Calculated properties

We ran r²SCAN on a Ga atom (neighbours O at 1.78, 1.90, 1.93 and 1.97 Å; nearest metal Ga at 2.84 Å; 2.37 Å from the defect) at an O vacancy (charge +2; the missing O was bonded to 1 Ga and 2 Zn; nearest metals Zn at 1.9 Å, Ga at 2.4 Å, Zn at 2.5 Å, Ga at 2.8 Å and Zn at 3.6 Å) in amorphous indium gallium zinc oxide with an atomic ratio of In:Ga:Zn = 1:3:6 (remark: such values missed their lab check; a learned potential made the glass; the sign means little, as η is near 1) and found that its C_Q (e²qQ/h) of ⁷¹Ga is 29.5 MHz and its electric field gradient asymmetry parameter is 0.97.